Computed values

r²SCAN + transition-state theory predicts that interstitial H in amorphous In-Zn oxide (In:Zn = 1:5) (150-atom sample no. 1) (remark: a learned potential made the glass; not checked against measurements) has a ratio of the proton's diffusivity to the deuteron's (at 100 °C) of 2.2, a ratio of the proton's diffusivity to the deuteron's (at 200 °C) of 1.8, a ratio of the proton's diffusivity to the deuteron's (at 300 °C) of 1.6 and a ratio of the proton's diffusivity to the deuteron's (at 400 °C) of 1.5.
r²SCAN + transition-state theory predicts that interstitial H in amorphous Ga-Zn-O with an Ga/Zn atomic ratio of 1/2 (simulation cell of 156 atoms, sample ID 7) (remark: a learned potential made the glass; not checked against measurements) has a ratio of the proton's diffusivity to the deuteron's (at 100 °C) of 1.4, a ratio of the proton's diffusivity to the deuteron's (at 200 °C) of 1.5, a ratio of the proton's diffusivity to the deuteron's (at 300 °C) of 1.4 and a ratio of the proton's diffusivity to the deuteron's (at 400 °C) of 1.4.
r²SCAN + transition-state theory predicts that interstitial H in amorphous In-Ga-O with an In/Ga atomic ratio of 3/1 (simulation cell of 180 atoms, sample ID 5) (remark: a learned potential made the glass; not checked against measurements) has a ratio of the proton's diffusivity to the deuteron's (at 100 °C) of 2.7, a ratio of the proton's diffusivity to the deuteron's (at 200 °C) of 2.1, a ratio of the proton's diffusivity to the deuteron's (at 300 °C) of 1.9 and a ratio of the proton's diffusivity to the deuteron's (at 400 °C) of 1.7.
r²SCAN + transition-state theory gives H_i defect in amorphous In-Ga-Zn oxide, cation ratio In:Ga:Zn = 1:2:1 (simulation cell of 171 atoms, sample ID 1) (remark: a learned potential made the glass; not checked against measurements) a ratio of the proton's diffusivity to the deuteron's (at 100 °C) of 2.3, a ratio of the proton's diffusivity to the deuteron's (at 200 °C) of 2.0, a ratio of the proton's diffusivity to the deuteron's (at 300 °C) of 1.9 and a ratio of the proton's diffusivity to the deuteron's (at 400 °C) of 1.8.
r²SCAN + transition-state theory predicts that interstitial H in amorphous InGaZnO4 (cooled at 270 K/ps) (168-atom sample no. 1) (remark: a learned potential made the glass; not checked against measurements) has a ratio of the proton's diffusivity to the deuteron's (at 100 °C) of 1.7, a ratio of the proton's diffusivity to the deuteron's (at 200 °C) of 1.7, a ratio of the proton's diffusivity to the deuteron's (at 300 °C) of 1.6 and a ratio of the proton's diffusivity to the deuteron's (at 400 °C) of 1.6.
r²SCAN + transition-state theory predicts that H_i defect in amorphous In-Ga-Zn oxide, cation ratio In:Ga:Zn = 5:1:6 (simulation cell of 162 atoms, sample ID 7) (remark: a learned potential made the glass; not checked against measurements) has a ratio of the proton's diffusivity to the deuteron's (at 100 °C) of 1.5, a ratio of the proton's diffusivity to the deuteron's (at 200 °C) of 1.5, a ratio of the proton's diffusivity to the deuteron's (at 300 °C) of 1.4 and a ratio of the proton's diffusivity to the deuteron's (at 400 °C) of 1.4.
r²SCAN + transition-state theory predicts that interstitial H in amorphous In-Sn-Zn oxide (In:Sn:Zn = 3:1:2) (145-atom sample no. 1) (remark: a learned potential made the glass; not checked against measurements) has a ratio of the proton's diffusivity to the deuteron's (at 100 °C) of 4.9, a ratio of the proton's diffusivity to the deuteron's (at 200 °C) of 3.2, a ratio of the proton's diffusivity to the deuteron's (at 300 °C) of 2.4 and a ratio of the proton's diffusivity to the deuteron's (at 400 °C) of 1.9.
r²SCAN + transition-state theory gives interstitial H in amorphous In-Ga-O with an In/Ga atomic ratio of 1/1 (simulation cell of 180 atoms, sample ID 5) (remark: a learned potential made the glass; not checked against measurements) a ratio of the proton's diffusivity to the deuteron's (at 100 °C) of 2.3, a ratio of the proton's diffusivity to the deuteron's (at 200 °C) of 2.0, a ratio of the proton's diffusivity to the deuteron's (at 300 °C) of 1.7 and a ratio of the proton's diffusivity to the deuteron's (at 400 °C) of 1.6.
r²SCAN + transition-state theory predicts that H_i defect in amorphous In-Ga-Zn oxide, cation ratio In:Ga:Zn = 1:1:2 (simulation cell of 162 atoms, sample ID 5) (remark: a learned potential made the glass; not checked against measurements) has a ratio of the proton's diffusivity to the deuteron's (at 100 °C) of 2.2, a ratio of the proton's diffusivity to the deuteron's (at 200 °C) of 2.0, a ratio of the proton's diffusivity to the deuteron's (at 300 °C) of 1.9 and a ratio of the proton's diffusivity to the deuteron's (at 400 °C) of 1.7.
r²SCAN + transition-state theory gives H_i defect in amorphous In-Ga-Zn oxide, cation ratio In:Ga:Zn = 2:3:1 (simulation cell of 174 atoms, sample ID 2) (remark: a learned potential made the glass; not checked against measurements) a ratio of the proton's diffusivity to the deuteron's (at 100 °C) of 1.8, a ratio of the proton's diffusivity to the deuteron's (at 200 °C) of 1.5, a ratio of the proton's diffusivity to the deuteron's (at 300 °C) of 1.4 and a ratio of the proton's diffusivity to the deuteron's (at 400 °C) of 1.3.
r²SCAN + transition-state theory predicts that H_i defect in amorphous In-Ga-Zn oxide, cation ratio In:Ga:Zn = 10:1:1 (simulation cell of 177 atoms, sample ID 3) (remark: a learned potential made the glass; not checked against measurements) has a ratio of the proton's diffusivity to the deuteron's (at 100 °C) of 2.0, a ratio of the proton's diffusivity to the deuteron's (at 200 °C) of 1.8, a ratio of the proton's diffusivity to the deuteron's (at 300 °C) of 1.7 and a ratio of the proton's diffusivity to the deuteron's (at 400 °C) of 1.6.
r²SCAN + transition-state theory predicts that interstitial H in amorphous In-Zn-O with an In/Zn atomic ratio of 5/1 (simulation cell of 174 atoms, sample ID 2) (remark: a learned potential made the glass; not checked against measurements) has a ratio of the proton's diffusivity to the deuteron's (at 100 °C) of 2.9, a ratio of the proton's diffusivity to the deuteron's (at 200 °C) of 2.2, a ratio of the proton's diffusivity to the deuteron's (at 300 °C) of 1.9 and a ratio of the proton's diffusivity to the deuteron's (at 400 °C) of 1.8.
r²SCAN + transition-state theory gives interstitial H in amorphous Ga-Zn-O with an Ga/Zn atomic ratio of 2/1 (simulation cell of 168 atoms, sample ID 8) (remark: a learned potential made the glass; not checked against measurements) a ratio of the proton's diffusivity to the deuteron's (at 100 °C) of 2.7, a ratio of the proton's diffusivity to the deuteron's (at 200 °C) of 1.9, a ratio of the proton's diffusivity to the deuteron's (at 300 °C) of 1.6 and a ratio of the proton's diffusivity to the deuteron's (at 400 °C) of 1.5.
r²SCAN + transition-state theory predicts that interstitial H in amorphous In-Zn-O with an In/Zn atomic ratio of 1/2 (simulation cell of 156 atoms, sample ID 5) (remark: a learned potential made the glass; not checked against measurements) has a ratio of the proton's diffusivity to the deuteron's (at 100 °C) of 1.6, a ratio of the proton's diffusivity to the deuteron's (at 200 °C) of 1.5, a ratio of the proton's diffusivity to the deuteron's (at 300 °C) of 1.4 and a ratio of the proton's diffusivity to the deuteron's (at 400 °C) of 1.4.
r²SCAN + transition-state theory predicts that H_i defect in amorphous In-Ga-Zn oxide, cation ratio In:Ga:Zn = 5:1:3 (simulation cell of 168 atoms, sample ID 2) (remark: a learned potential made the glass; not checked against measurements) has a ratio of the proton's diffusivity to the deuteron's (at 100 °C) of 2.8, a ratio of the proton's diffusivity to the deuteron's (at 200 °C) of 2.2, a ratio of the proton's diffusivity to the deuteron's (at 300 °C) of 1.8 and a ratio of the proton's diffusivity to the deuteron's (at 400 °C) of 1.6.
r²SCAN + transition-state theory gives interstitial H in amorphous In-Ga-Zn oxide (In:Ga:Zn = 1:3:2) (168-atom sample no. 3) (remark: a learned potential made the glass; not checked against measurements) a ratio of the proton's diffusivity to the deuteron's (at 100 °C) of 3.3, a ratio of the proton's diffusivity to the deuteron's (at 200 °C) of 2.4, a ratio of the proton's diffusivity to the deuteron's (at 300 °C) of 2.0 and a ratio of the proton's diffusivity to the deuteron's (at 400 °C) of 1.8.